Computed values

Formula	Space group	System	Theory	Remark	IP [eV]
InZnVF6	P312	(11-20) surface, 8.0 Å film	DFT-HSE06	-	6.9
In2SSe2	-	As(Se) defect (site 1 of 2) in a sheet, 1 in 8	TASK	doubtful	6.0
Ga2Al2NP3	Cm	(010) surface, 3.7 Å film	DFT-HSE06	-	6.4
PdAg2O2(1 1 0) surface	C2/m, no. 12	11.3 Å film	mBEEF	-	5.7